Simulation summary

Task: estimate the MACE-MPA-0 (machine-learned potential) result for ZnHgSTe (R3m) (on the lattice of CdHgSTe).
Answer: lowest zone-centre optic mode frequency (negative when imaginary) 24.83 cm-1

Q: What does GGA-PBE give for wurtzite CdS (P63mc) (-1.6% biaxial strain in the (0001) plane)?
A: The lowest zone-centre optic mode frequency (negative when imaginary) is 42.99 cm-1.

Task: estimate the GGA-PBEsol result for cubic ordered SrZr0.5Ti0.5O3 (Fm-3m) (constrained to the Ba2ZrTiO6 lattice).
Answer: lowest zone-centre optic mode frequency (negative when imaginary) -123.9 cm-1

Q: What does GGA-PBEsol give for trigonal rhodium silicide (Rh3Si2) (P-3m1) (biaxially strained by +2% in the (0001) plane)?
A: The lowest zone-centre optic mode frequency (negative when imaginary) is 162.9 cm-1.

Task: estimate the PET-OMAD-S (machine-learned potential) result for rhombohedral Ta2CS (R-3m) (biaxially strained by -3.6% in the (10-10) plane).
Answer: lowest zone-centre optic mode frequency (negative when imaginary) 145.8 cm-1

Task: estimate the MACE-MPA-0 (machine-learned potential) result for In7P3Sb4 (Imm2).
Answer: lowest zone-centre optic mode frequency (negative when imaginary) 30.19 cm-1

Q: What does GGA-PBEsol give for cinnabar-type HgTe (under an applied pressure of 2 GPa)?
A: The lowest zone-centre optic mode frequency (negative when imaginary) is 27.71 cm-1.

Task: estimate the PBE+D3 result for tetragonal ordered Cd0.5Hg0.5I2 (P-4m2).
Answer: lowest zone-centre optic mode frequency (negative when imaginary) 16.47 cm-1

Task: estimate the LDA result for GeZrO3 (Amm2).
Answer: lowest zone-centre optic mode frequency (negative when imaginary) -231.7 cm-1

Task: estimate the SevenNet-l3i5 (machine-learned potential) result for rhombohedral ordered Ta0.25Nb0.75Co2 (R3m).
Answer: lowest zone-centre optic mode frequency (negative when imaginary) 43.99 cm-1

Task: estimate the PET-OMAD-S (machine-learned potential) result for RuCuAg (I4mm).
Answer: lowest zone-centre optic mode frequency (negative when imaginary) 110.4 cm-1

Q: What does MACE-MPA-0 (machine-learned potential) give for cubic Ti-Zn compound TiZn2 (Fd-3m)?
A: The lowest zone-centre optic mode frequency (negative when imaginary) is 88.47 cm-1.